DFT results

When monoclinic Co3PtNi4 in Cm, No. 8 is calculated with DFT-HSE06, the N(E) within ~0.2 eV of E_F is 0.218 states/eV per atom, the spin polarization around the Fermi energy is -7.70 % and the largest on-site spin moment is 2.198 μ_B.
We ran DFT (LDA) on monoclinic Au2SO3 in P21/c, No. 14 and found that its calculated minimum direct band gap is 1.462 eV.
When monoclinic CoIrGe2 in P21, No. 4 (+1.6% [001] uniaxial strain) is calculated with rSCAN, the N(E) within ~0.2 eV of E_F is 0.335 states/eV per atom.
We ran r²SCAN+rVV10 on HfMoVS6 in P312 (remark: doubtful: it includes the strain energy of another functional's geometry) and found that its formation energy per atom is -1.2 eV/atom.